## beta-tungsten
HSE12s results
remark: doubtful: the average over energy may be far from the value at the Fermi level itself, and can even change the other way
mean density of states in a window of roughly ±0.4 eV centred on E<sub>F</sub>: 0.274 states/eV per atom